Relaxed structures from a DFT study of these cases:
- Ti on Si's site with added H near the interface of HfO2/SiO2 on Si0.75Ge0.25(001) strained to Si
- Ti on Si's site near the interface of HfO2/SiO2 on Si0.75Ge0.25(001) strained to Si

They can include metastable forms and reference structures, such as a clean host or a free molecule. Learned potentials proposed many of the starting structures, and made any amorphous part.

A periodic cell (Ge22H5Hf33O130Si99Ti, net moment 1 μB), relaxed in r2SCAN:
290
Lattice="10.8885 0 0 0 10.8885 0 1.0626 -0.3853 38.1647" pbc="T T T"
O 2.831 2.784 0.066
O 8.302 8.151 0.115
Si 4.038 3.88 0.207
Si 9.468 9.285 0.187
Si 1.587 1.763 0.318
Si 1.992 7.073 0.285
Si 4.064 9.405 0.266
Si 7.199 6.994 0.391
Si 7.497 1.817 0.476
Si 9.138 3.587 0.474
Ge 2.822 0.073 1.528
Si 0.236 8.154 1.483
Si 8.51 0.066 1.621
Si 5.667 2.795 1.584
Si 3.065 5.521 1.626
Ge 5.582 8.196 1.617
Ge 8.297 5.405 1.722
Ge 0.06 2.768 1.754
Si 4.289 1.401 2.917
Si 9.802 6.809 2.946
Ge 1.551 4.228 2.982
Si 1.51 9.538 2.951
Ge 7.014 9.631 2.954
Si 6.899 4.106 3.112
Si 4.329 6.822 3.095
Si 9.757 1.307 3.162
Si 5.61 0.072 4.347
Ge 2.924 2.753 4.344
Si 2.901 8.215 4.347
Ge 8.399 8.179 4.334
Si 8.325 2.727 4.401
Si 0.195 5.526 4.415
Si 0.249 -0.034 4.455
Si 5.643 5.487 4.498
Si 6.975 1.379 5.746
Si 9.71 4.113 5.737
Si 1.556 6.872 5.738
Si 4.275 9.582 5.723
Si 1.577 1.38 5.785
Si 4.249 4.123 5.772
Si 7.037 6.846 5.801
Si 9.737 9.533 5.77
Si 2.954 0.046 7.144
Ge 8.358 0.016 7.14
Ge 5.604 2.733 7.128
Si 11.053 2.74 7.11
Ge 2.894 5.504 7.146
Si 8.414 5.492 7.149
Si 5.657 8.246 7.105
Ge 11.065 8.16 7.169
Si 9.737 1.387 8.535
Si 1.465 4.13 8.48
Ge 7.007 4.134 8.51
Si 4.297 6.915 8.475
Si 7.001 9.54 8.549
Ge 1.559 9.582 8.546
Si 4.285 1.369 8.554
Si 9.717 6.813 8.601
Si 2.841 2.774 9.776
Si 5.657 5.592 9.815
Si 5.695 0.037 9.918
Si 11.041 0.012 9.932
Ge 8.337 2.706 9.955
Si 11.08 5.454 9.959
Ge 2.959 8.2 9.973
Si 8.358 8.196 9.95
Si 4.204 4.233 11.025
H 5.345 3.074 11.073
Si 1.572 1.396 11.165
Si 9.692 4.107 11.298
Si 1.584 6.786 11.343
Si 6.99 6.829 11.301
Si 4.389 9.583 11.3
Si 6.966 1.349 11.407
Si 9.708 9.534 11.376
Ge 3.023 0.144 12.567
Ge 11.052 2.648 12.559
Si 3.035 5.471 12.707
Ge 8.329 5.457 12.727
Si 11.118 8.167 12.712
Si 8.322 -0.015 12.796
Ti 5.503 2.853 12.831
Ge 5.69 8.191 12.758
Ge 1.618 4.01 13.886
Si 1.679 9.601 13.896
Si 9.763 1.298 14.078
Si 9.763 6.816 14.116
Si 4.28 6.859 14.188
Si 4.334 1.227 14.326
Si 7.059 4.119 14.338
Ge 7.06 9.512 14.361
Si 0.528 0.152 15.328
Si 2.618 2.435 15.308
Si 11.005 5.195 15.25
Si 8.808 2.971 15.395
Si 3.243 8.673 15.371
Si 5.897 5.794 15.522
Si 5.064 10.255 15.521
Si 8.284 7.853 15.66
O 1.46 1.402 15.832
O 9.974 4.046 15.87
O 7.028 6.872 16
H 0.897 5.839 16.331
O 3.031 3.31 16.612
O 8.261 2.179 16.719
O 11.18 10.177 16.71
O 2.443 8.557 16.834
O 5.114 5.43 16.908
H 5.321 10.608 16.947
O 8.954 8.107 17.142
Si 1.28 9.322 17.695
O 6.494 3.551 18.028
Si 7.878 2.72 18.194
Si 2.597 3.378 18.166
O 10.046 5.91 18.157
O 1.079 3.979 18.297
Si 5.329 4.644 18.293
Si 9.801 7.496 18.391
O 11.235 8.243 18.457
O 9.227 3.484 18.716
O 2.697 1.897 18.779
O 3.847 4.205 18.821
Si 10.51 4.503 18.841
O 1.999 10.255 18.806
O 7.44 1.513 19.152
O 5.972 5.556 19.468
Si 2.075 0.73 19.686
O 8.995 7.715 19.81
O 0.564 1.23 20.041
O 6.659 10.066 20.149
Si 7.526 0.539 20.425
O 10.726 4.78 20.409
O 9.121 0.242 20.604
O 2.923 0.536 21.044
Si 6.387 5.173 20.986
Si 10.39 1.012 21.213
O 7.827 4.515 21.269
Si 9.191 7.976 21.402
Hf 5.993 8.789 21.477
O 5.279 4.14 21.605
O 6.377 6.648 21.684
O 7.073 1.199 21.819
O 3.245 5.739 21.828
O 10.36 8.942 21.754
Hf 9.714 4.45 22.004
O 4.143 8.213 22.046
O 10.039 2.404 22.05
O 7.849 8.561 22.225
O 2.846 3.121 22.325
O 9.318 6.571 22.263
O 1.544 7.681 22.314
Si 3.881 4.346 22.355
O 11.043 0.266 22.499
Si 3.007 7.168 22.533
O 5.385 10.263 22.741
Hf 3.143 1.014 22.951
O 11.288 4.8 23.317
Hf 0.688 9.218 23.289
Hf 7.575 6.623 23.505
O 2.579 9.936 23.457
Hf 6.574 0.833 23.703
O 4.898 1.942 23.747
O 1.587 1.796 23.899
O 3.832 4.58 24.013
O 6.464 4.992 23.983
Hf 10.431 1.523 24.117
O 8.855 4.85 24.121
O 8.406 1.97 24.166
O 3.339 7.189 24.209
O 5.872 7.6 24.21
Hf 1.84 3.81 24.34
Hf 4.433 9.176 24.291
O 11.457 7.813 24.824
Hf 10.424 6.019 24.899
O 10.626 10.586 24.894
O 8.724 7.442 24.956
Hf 5.031 5.905 25.146
O 6.213 10.13 25.056
O 3.71 0.321 25.218
Hf 7.498 3.591 25.174
O 10.993 3.054 25.42
O 1.372 5.463 25.635
O 6.577 1.655 25.709
Hf 4.535 2.184 25.88
O 2.711 2.993 26.064
O 5.581 3.994 26.093
Hf 2.15 7.301 26.172
O 3.708 8.756 26.193
O 6.692 6.255 26.483
O 3.753 6.006 26.67
O 8.593 9.755 26.686
O 9.782 5.979 26.772
Hf 6.809 -0.261 26.921
Hf 8.288 7.572 26.947
Hf 10.512 10.404 26.949
O 1.446 0.758 27.007
O 1.272 9.103 27.028
O 7.989 3.742 27.066
Hf 3.011 10.458 27.063
O 9.915 1.436 27.193
Hf 0.93 2.698 27.318
O 4.684 0.874 27.511
O 6.484 8.798 27.715
Hf 6.501 4.9 28.051
O 1.938 6.888 28.232
O 9.964 7.93 28.181
O 7.258 1.116 28.353
O 10.381 3.897 28.361
Hf 8.868 2.479 28.535
O 2.231 3.775 28.479
O 4.894 3.653 28.613
Hf 3.371 5.454 28.653
O 8.013 6.156 28.709
Hf 9.946 5.838 28.91
O 5.215 6.371 29.008
O 2.76 9.706 29.024
O 10.609 10.318 29.032
Hf 0.825 8.496 29.135
Hf 5.588 1.865 29.36
O 0.913 1.85 29.503
Hf 5.754 8.311 29.545
O 7.288 3.453 29.559
O 5.4 10.467 29.816
O 3.718 1.491 30.052
O 11.06 6.92 30.272
O 9.268 1.867 30.432
Hf 2.345 2.952 30.357
O 2.894 5.096 30.539
O 7.372 8.19 30.52
Hf 10.888 0.474 30.741
Hf 3.597 10.347 30.675
O 9.524 4.654 30.888
O 4.389 8.453 31.043
O 0.908 9.346 31.043
O 5.838 2.49 31.391
Hf 7.916 3.229 31.549
O 1.935 0.842 31.755
O 1.039 3.672 31.806
Si 10.562 4.489 32.106
Si 7.697 8.389 32.09
O 3.486 3.362 32.227
O 7.058 4.916 32.218
Hf 11.15 7.852 32.294
O 9.867 0.078 32.432
O 2.377 7.196 32.413
O 9.157 7.826 32.358
O 7.448 9.936 32.463
Hf 2.498 5.168 32.613
Si 4.819 2.585 32.664
O 7.79 1.69 32.782
O 11.219 5.797 32.777
O 6.483 7.576 32.903
O 3.199 9.822 32.853
O 4.25 1.1 33.037
Si 8.392 0.23 33.073
Si 2.736 0.46 33.142
O 4.707 5.927 33.09
Hf 4.039 7.935 33.111
O 9.734 3.573 33.202
Si 6.357 5.923 33.234
O 5.429 3.308 33.993
O 11.186 8.712 34.081
O 1.909 0.768 34.458
O 2.421 5.176 34.575
O 7.17 5.824 34.647
O 8.243 0.049 34.697
Si 9.959 3.422 34.864
O 3.399 7.591 34.968
O 11.487 2.874 35.197
O 8.767 2.495 35.404
O 9.621 4.903 35.405
O 9.244 7.459 35.384
O 3.469 2.535 35.468
Si 5.096 2.79 35.519
Si 10.742 8.128 35.51
Si 1.937 1.955 35.573
Si 8.473 6.05 35.602
Si 2.421 6.431 35.592
Si 7.785 1.227 35.702
O 6.173 1.555 35.66
O 11.803 6.963 35.875
O 5.43 3.793 36.764
O 10.802 9.209 36.754
O 1.841 1.27 37.038
O 2.832 5.86 37.062
O 7.859 5.978 37.104
O 8.111 0.764 37.206
H 5.778 9.591 37.224
H 10.703 3.638 37.323
O 4.011 7.921 37.958

A periodic cell (Ge22H5Hf33O130Si99Ti, charge -1), relaxed in r2SCAN:
290
Lattice="10.8885 0 0 0 10.8885 0 1.0626 -0.3853 38.1647" pbc="T T T"
O 2.837 2.775 0.044
O 8.309 8.141 0.096
Si 4.041 3.873 0.211
Si 9.471 9.28 0.192
Si 1.593 1.757 0.321
Si 1.997 7.069 0.29
Si 4.07 9.395 0.269
Si 7.203 6.99 0.396
Si 7.502 1.811 0.479
Si 9.143 3.58 0.475
Ge 2.829 0.065 1.529
Si 0.241 8.15 1.486
Si 8.511 0.059 1.624
Si 5.671 2.784 1.583
Si 3.067 5.515 1.628
Ge 5.588 8.191 1.622
Ge 8.304 5.399 1.722
Ge 0.068 2.765 1.755
Si 4.299 1.389 2.921
Si 9.809 6.802 2.95
Ge 1.558 4.221 2.991
Si 1.517 9.532 2.955
Ge 7.021 9.623 2.963
Si 6.904 4.096 3.109
Si 4.332 6.814 3.098
Si 9.764 1.301 3.161
Ge 2.942 2.747 4.344
Ge 8.407 8.171 4.34
Si 5.616 0.058 4.36
Si 8.331 2.72 4.401
Si 0.201 5.521 4.423
Si 2.906 8.209 4.354
Si 0.257 -0.037 4.455
Si 5.647 5.475 4.494
Si 9.713 4.106 5.742
Si 1.565 6.867 5.749
Si 4.28 9.566 5.742
Si 1.594 1.376 5.777
Si 6.982 1.375 5.75
Si 4.259 4.119 5.781
Si 7.039 6.83 5.797
Si 9.746 9.529 5.771
Ge 8.367 0.011 7.142
Ge 5.614 2.726 7.138
Si 11.085 2.746 7.095
Si 5.654 8.203 7.118
Si 2.963 0.051 7.152
Ge 2.902 5.498 7.159
Si 8.407 5.484 7.154
Ge 11.072 8.16 7.175
Si 9.783 1.384 8.504
Si 1.494 4.111 8.493
Ge 7.003 4.134 8.528
Si 4.323 6.858 8.523
Si 7.003 9.514 8.53
Si 4.277 1.384 8.57
Si 9.715 6.81 8.597
Ge 1.577 9.579 8.552
Si 2.907 2.834 9.831
Si 5.693 0.012 9.88
Si 11.064 0.021 9.937
Ge 8.408 2.722 9.905
Si 5.629 5.504 9.908
Si 11.089 5.456 9.94
Ge 2.974 8.195 9.977
Si 8.355 8.189 9.957
Si 1.601 1.42 11.148
Si 7.072 1.292 11.269
Si 9.714 4.122 11.298
Si 4.268 4.158 11.259
Si 1.544 6.824 11.333
Si 6.997 6.808 11.306
Si 4.397 9.592 11.307
Si 9.7 9.555 11.371
Ge 3.05 0.186 12.572
Ge 11.069 2.658 12.552
Ti 5.642 2.735 12.748
Si 2.971 5.527 12.666
Ge 8.351 5.458 12.745
Si 11.108 8.206 12.714
Si 8.33 0.003 12.801
H 5.596 4.454 12.764
Ge 5.687 8.179 12.753
Ge 1.607 4.05 13.882
Si 1.694 9.632 13.886
Si 9.76 1.338 14.079
Si 9.777 6.832 14.119
Si 4.251 6.854 14.171
Si 4.346 1.282 14.344
Si 7.032 4.097 14.291
Ge 7.04 9.525 14.347
Si 0.531 0.183 15.311
Si 2.609 2.465 15.294
Si 11.01 5.211 15.27
Si 8.801 3.028 15.4
Si 3.249 8.684 15.359
Si 5.9 5.786 15.484
Si 5.05 10.281 15.515
Si 8.271 7.862 15.64
O 1.448 1.438 15.837
O 9.984 4.076 15.927
O 7.019 6.877 15.982
H 0.91 5.859 16.344
O 3.022 3.337 16.61
O 8.278 2.199 16.728
O 11.179 10.205 16.7
O 2.439 8.57 16.829
O 5.129 5.431 16.893
H 5.33 10.598 16.948
O 8.929 8.116 17.141
Si 1.274 9.339 17.672
O 6.497 3.557 18.064
Si 7.886 2.731 18.192
Si 2.6 3.399 18.157
O 10.04 5.93 18.173
O 1.082 3.994 18.317
Si 5.33 4.658 18.278
Si 9.791 7.519 18.376
O 11.22 8.272 18.45
O 9.225 3.498 18.749
O 2.701 1.919 18.783
O 3.85 4.223 18.821
Si 10.508 4.519 18.835
O 1.991 10.267 18.801
O 7.457 1.517 19.154
O 5.963 5.577 19.464
Si 2.071 0.743 19.666
O 8.992 7.734 19.813
O 0.561 1.245 20.036
O 6.662 10.074 20.151
Si 7.531 0.548 20.421
O 10.727 4.799 20.412
O 9.121 0.242 20.625
O 2.914 0.547 21.035
Si 6.376 5.182 20.974
Si 10.395 1.021 21.209
O 7.817 4.532 21.28
Si 9.184 7.983 21.401
Hf 5.99 8.79 21.462
O 5.272 4.147 21.602
O 6.362 6.653 21.688
O 7.069 1.208 21.816
O 3.237 5.749 21.828
O 10.343 8.953 21.778
Hf 9.711 4.459 21.988
O 10.039 2.409 22.054
O 4.141 8.222 22.062
O 7.837 8.56 22.225
O 2.836 3.131 22.323
Si 3.874 4.354 22.348
O 9.316 6.578 22.267
O 1.539 7.692 22.315
O 11.06 0.278 22.494
Si 3.001 7.175 22.535
O 5.388 10.263 22.736
Hf 3.133 1.02 22.934
O 11.281 4.805 23.317
Hf 0.686 9.229 23.292
Hf 7.567 6.62 23.496
O 2.58 9.946 23.458
Hf 6.568 0.837 23.693
O 4.889 1.941 23.739
O 1.588 1.805 23.903
O 3.828 4.584 24.009
O 6.456 4.99 23.985
Hf 10.429 1.533 24.107
O 8.848 4.856 24.126
O 8.403 1.973 24.167
O 3.331 7.191 24.211
O 5.866 7.597 24.218
Hf 1.835 3.818 24.336
Hf 4.433 9.178 24.283
O 11.452 7.822 24.826
Hf 10.417 6.028 24.891
O 10.621 10.596 24.891
O 8.714 7.445 24.952
Hf 5.026 5.907 25.145
O 6.212 10.133 25.051
O 3.71 0.323 25.225
Hf 7.495 3.595 25.171
O 10.989 3.058 25.419
O 1.365 5.47 25.632
O 6.57 1.658 25.703
Hf 4.529 2.185 25.872
O 2.707 3.001 26.063
O 5.577 3.996 26.096
Hf 2.145 7.306 26.169
O 3.704 8.759 26.19
O 6.687 6.259 26.486
O 3.747 6.009 26.669
O 8.591 9.76 26.683
O 9.777 5.986 26.768
Hf 6.807 -0.254 26.913
Hf 8.284 7.575 26.942
Hf 10.511 10.409 26.945
O 1.445 0.762 27.006
O 1.269 9.109 27.028
O 7.985 3.745 27.066
Hf 3.011 10.462 27.061
O 9.913 1.44 27.194
Hf 0.928 2.702 27.314
O 4.681 0.882 27.512
O 6.479 8.807 27.712
Hf 6.498 4.903 28.05
O 1.936 6.895 28.231
O 9.96 7.935 28.178
O 7.256 1.122 28.349
O 10.379 3.902 28.357
Hf 8.866 2.485 28.534
O 2.226 3.782 28.477
O 4.89 3.662 28.619
Hf 3.368 5.46 28.652
O 8.011 6.159 28.707
Hf 9.943 5.843 28.906
O 5.212 6.378 29.006
O 2.759 9.71 29.026
O 10.607 10.323 29.029
Hf 0.821 8.5 29.134
Hf 5.585 1.87 29.358
O 0.912 1.855 29.5
Hf 5.75 8.318 29.542
O 7.286 3.457 29.558
O 5.399 10.476 29.817
O 3.715 1.496 30.047
O 11.058 6.923 30.267
O 9.268 1.871 30.428
Hf 2.343 2.958 30.354
O 2.891 5.1 30.537
O 7.368 8.192 30.516
Hf 10.886 0.478 30.739
Hf 3.596 10.353 30.676
O 9.523 4.657 30.884
O 4.388 8.459 31.04
O 0.901 9.349 31.042
O 5.834 2.495 31.388
Hf 7.914 3.233 31.549
O 1.932 0.843 31.751
O 1.036 3.674 31.803
Si 10.559 4.491 32.104
Si 7.695 8.39 32.086
O 3.483 3.365 32.224
O 7.055 4.92 32.213
O 9.155 7.827 32.349
Hf 11.149 7.855 32.297
O 9.864 0.082 32.427
O 2.375 7.198 32.409
O 7.447 9.938 32.456
Hf 2.495 5.17 32.614
Si 4.816 2.587 32.664
O 7.785 1.689 32.771
O 11.217 5.799 32.773
O 3.194 9.824 32.85
O 6.482 7.579 32.9
O 4.248 1.099 33.025
Si 8.389 0.232 33.07
Si 2.732 0.462 33.141
O 4.706 5.93 33.086
Hf 4.036 7.937 33.113
O 9.73 3.574 33.197
Si 6.356 5.925 33.234
O 5.429 3.308 33.991
O 11.178 8.717 34.078
O 1.906 0.769 34.454
O 2.423 5.18 34.572
O 7.168 5.826 34.644
O 8.239 0.05 34.69
Si 9.957 3.423 34.863
O 3.395 7.593 34.963
O 11.487 2.874 35.184
O 8.762 2.494 35.391
O 9.619 4.905 35.396
O 9.24 7.46 35.373
O 3.468 2.535 35.453
Si 5.095 2.79 35.522
Si 10.737 8.131 35.511
Si 1.937 1.955 35.575
Si 8.471 6.052 35.605
Si 2.418 6.432 35.596
Si 7.783 1.226 35.704
O 6.171 1.553 35.651
O 11.797 6.961 35.857
O 5.431 3.793 36.76
O 10.804 9.208 36.752
O 1.843 1.268 37.033
O 2.827 5.862 37.06
O 7.859 5.977 37.102
O 8.117 0.762 37.2
H 5.783 9.578 37.221
H 10.697 3.623 37.315
O 4.021 7.909 37.949

A periodic cell (Ge22H5Hf33O130Si99Ti, charge -4, net moment 1 μB), relaxed in r2SCAN:
290
Lattice="10.8885 0 0 0 10.8885 0 1.0626 -0.3853 38.1647" pbc="T T T"
O 2.839 2.77 0.036
O 8.316 8.129 0.086
Si 4.042 3.871 0.222
Si 9.474 9.272 0.202
Si 1.601 1.75 0.333
Si 2.005 7.071 0.302
Si 4.081 9.388 0.289
Si 7.205 6.987 0.409
Si 7.506 1.805 0.496
Si 9.141 3.558 0.498
Ge 2.834 0.058 1.537
Si 0.248 8.144 1.487
Si 8.523 0.055 1.621
Si 5.676 2.781 1.575
Si 3.072 5.513 1.63
Ge 5.596 8.184 1.64
Ge 8.3 5.387 1.726
Ge 0.074 2.75 1.766
Si 4.308 1.389 2.919
Si 9.815 6.789 2.948
Ge 1.567 4.212 2.996
Si 1.522 9.52 2.962
Ge 7.037 9.62 2.97
Si 6.903 4.079 3.112
Si 4.336 6.804 3.108
Si 9.769 1.284 3.169
Ge 2.949 2.735 4.345
Si 2.91 8.198 4.349
Ge 8.418 8.155 4.337
Si 5.623 0.057 4.353
Si 8.336 2.704 4.384
Si 0.204 5.51 4.423
Si 5.649 5.461 4.486
Si 0.268 10.838 4.452
Si 6.99 1.367 5.748
Si 9.721 4.086 5.739
Si 1.572 6.853 5.749
Si 4.288 9.559 5.731
Si 1.599 1.363 5.781
Si 4.266 4.107 5.783
Si 7.045 6.809 5.786
Si 9.758 9.514 5.768
Si 2.975 0.042 7.148
Ge 8.373 -0.008 7.133
Si 0.201 2.727 7.103
Ge 5.621 2.715 7.138
Si 8.415 5.467 7.145
Si 5.663 8.187 7.09
Ge 2.908 5.482 7.163
Ge 11.081 8.145 7.175
Si 9.776 1.368 8.506
Si 1.502 4.092 8.511
Ge 7.018 4.119 8.527
Si 4.333 6.861 8.509
Si 7.006 9.484 8.512
Ge 1.587 9.568 8.548
Si 4.306 1.351 8.573
Si 9.728 6.785 8.595
Si 2.928 2.797 9.836
Si 5.736 -0.01 9.872
Si 11.068 0.008 9.924
Ge 8.37 2.665 9.919
Si 5.642 5.507 9.883
Si 8.366 8.172 9.937
Si 11.087 5.433 9.96
Ge 2.978 8.178 9.977
Si 1.598 1.4 11.154
Si 4.287 4.154 11.202
Si 9.685 4.091 11.295
Si 6.993 6.812 11.295
Si 4.41 9.584 11.286
Si 6.982 1.335 11.356
Si 1.556 6.804 11.35
Si 9.713 9.533 11.359
Ge 3.047 0.155 12.564
Ge 11.068 2.649 12.552
H 7.41 2.635 12.69
Si 3.016 5.512 12.655
Ge 8.323 5.453 12.738
Si 11.106 8.188 12.713
Si 8.329 -0.012 12.754
Ti 5.685 2.785 12.798
Ge 5.691 8.181 12.752
Ge 1.628 4.043 13.868
Si 1.678 9.623 13.889
Si 9.745 1.318 14.062
Si 9.75 6.825 14.106
Si 4.261 6.856 14.181
Si 4.339 1.272 14.305
Ge 7.057 9.54 14.332
Si 7.032 4.157 14.358
Si 11.007 5.204 15.237
Si 0.522 0.181 15.32
Si 2.617 2.449 15.287
Si 8.8 3.021 15.378
Si 3.251 8.69 15.354
Si 5.91 5.837 15.538
Si 5.053 10.288 15.49
Si 8.273 7.885 15.644
O 1.433 1.447 15.832
O 9.997 4.055 15.899
O 6.982 6.974 16.049
H 0.904 5.858 16.312
O 3.035 3.312 16.613
O 8.278 2.197 16.712
O 11.204 10.216 16.729
O 2.466 8.592 16.844
O 5.115 5.477 16.938
H 5.33 10.598 16.926
O 8.982 8.115 17.128
Si 1.301 9.349 17.7
O 6.501 3.565 18.035
Si 7.881 2.724 18.178
Si 2.611 3.365 18.161
O 10.075 5.908 18.156
O 1.091 3.961 18.317
Si 5.331 4.656 18.292
Si 9.825 7.497 18.365
O 11.251 8.255 18.453
O 9.226 3.484 18.732
O 2.723 1.889 18.787
O 3.855 4.201 18.826
Si 10.518 4.495 18.836
O 2.008 10.256 18.852
O 7.425 1.512 19.132
O 5.974 5.546 19.491
Si 2.124 0.734 19.73
O 9.005 7.683 19.79
O 0.619 1.251 20.095
O 6.697 10.025 20.098
Si 7.572 0.496 20.366
O 10.729 4.777 20.409
O 9.177 0.218 20.47
Si 6.397 5.153 21.002
O 2.965 0.559 21.087
Si 10.383 0.997 21.195
O 7.838 4.509 21.299
Si 9.22 7.945 21.377
Hf 6.021 8.763 21.442
O 5.293 4.122 21.625
O 6.385 6.631 21.698
O 10.411 8.894 21.694
O 7.191 1.114 21.796
O 3.28 5.718 21.872
O 10.009 2.384 22.026
Hf 9.748 4.431 22.016
O 4.158 8.199 22.05
O 7.881 8.541 22.195
O 2.84 3.127 22.326
O 9.343 6.556 22.266
O 1.56 7.653 22.316
Si 3.902 4.318 22.393
O 10.919 0.215 22.511
Si 3.025 7.153 22.544
O 5.47 10.2 22.712
Hf 3.166 1.081 23.039
O 11.297 4.758 23.337
Hf 0.696 9.208 23.267
O 2.568 9.926 23.44
Hf 7.593 6.615 23.501
O 5.049 1.94 23.6
Hf 6.64 0.797 23.674
O 1.476 1.776 23.852
O 6.462 5.001 24.004
Hf 10.388 1.504 24.118
O 3.886 4.527 24.062
O 8.85 4.856 24.137
O 8.39 2.002 24.154
O 3.349 7.176 24.217
O 5.882 7.597 24.205
Hf 4.431 9.18 24.248
Hf 1.874 3.71 24.394
O 11.456 7.805 24.805
Hf 10.451 5.995 24.893
O 8.724 7.456 24.95
O 10.602 10.57 24.911
O 3.698 0.358 25.131
O 6.169 10.125 25.058
Hf 7.469 3.587 25.174
Hf 5.035 5.931 25.158
O 10.953 3.04 25.454
O 6.549 1.663 25.684
Hf 4.452 2.279 25.661
O 1.379 5.473 25.653
O 5.58 4.045 26.148
O 2.635 3.011 26.198
Hf 2.14 7.322 26.169
O 3.686 8.792 26.164
O 6.675 6.31 26.497
O 3.754 6.046 26.691
O 8.537 9.794 26.685
O 9.781 6.007 26.774
Hf 6.714 -0.202 26.901
Hf 8.267 7.622 26.926
Hf 10.469 10.394 26.949
O 1.399 0.764 27.016
O 1.246 9.116 27.018
Hf 3.016 10.527 27.003
O 7.973 3.771 27.065
O 9.873 1.431 27.222
Hf 0.89 2.708 27.342
O 4.668 0.901 27.468
O 6.455 8.829 27.718
Hf 6.47 4.933 28.041
O 1.919 6.917 28.238
O 9.951 7.987 28.154
O 7.217 1.147 28.362
O 10.332 3.916 28.382
Hf 8.821 2.499 28.52
O 2.141 3.854 28.537
O 4.832 3.746 28.671
Hf 3.358 5.481 28.663
O 8 6.187 28.705
Hf 9.926 5.869 28.878
O 5.2 6.42 29.018
O 2.743 9.737 28.987
Hf 0.822 8.527 29.115
O 10.59 10.339 29.052
Hf 5.518 1.901 29.288
O 0.895 1.875 29.523
O 7.245 3.487 29.547
Hf 5.73 8.353 29.53
O 5.355 10.499 29.812
O 3.672 1.516 30.035
O 11.024 6.962 30.263
O 9.237 1.891 30.428
Hf 2.325 2.993 30.363
O 7.35 8.231 30.515
O 2.895 5.149 30.568
Hf 10.864 0.503 30.734
Hf 3.548 10.367 30.651
O 9.49 4.669 30.912
O 4.356 8.481 31.041
O 0.931 9.372 31.04
O 5.805 2.509 31.373
Hf 7.876 3.245 31.52
O 1.915 0.865 31.764
O 1.018 3.704 31.813
Si 10.532 4.509 32.122
Si 7.678 8.421 32.081
O 3.464 3.385 32.237
O 7.037 4.936 32.218
O 9.141 7.868 32.347
Hf 11.137 7.881 32.278
O 9.842 0.097 32.428
O 2.352 7.221 32.423
O 7.42 9.965 32.465
Hf 2.471 5.191 32.614
Si 4.804 2.606 32.658
O 7.769 1.718 32.776
O 11.194 5.825 32.777
O 6.475 7.6 32.9
O 3.183 9.844 32.863
O 4.236 1.123 33.038
Si 8.37 0.26 33.071
Si 2.724 0.482 33.143
O 4.699 5.955 33.096
Hf 4.02 7.96 33.101
O 9.736 3.587 33.23
Si 6.347 5.947 33.236
O 5.418 3.321 33.992
O 11.163 8.73 34.075
O 1.898 0.785 34.461
O 2.423 5.195 34.577
O 7.165 5.845 34.644
O 8.23 0.071 34.692
Si 9.955 3.435 34.889
O 3.39 7.614 34.965
O 11.486 2.886 35.212
O 8.762 2.503 35.416
O 9.609 4.915 35.425
O 9.233 7.47 35.375
O 3.463 2.548 35.461
Si 5.091 2.804 35.525
Si 10.732 8.141 35.51
Si 1.935 1.961 35.59
Si 8.461 6.065 35.616
Si 2.419 6.449 35.597
Si 7.779 1.236 35.722
O 6.167 1.567 35.654
O 11.792 6.968 35.847
O 5.427 3.802 36.766
O 10.804 9.208 36.757
O 1.851 1.26 37.04
O 2.822 5.879 37.062
O 7.839 5.994 37.108
O 8.105 0.755 37.212
H 5.8 9.571 37.243
H 10.701 3.617 37.343
O 4.036 7.905 37.951
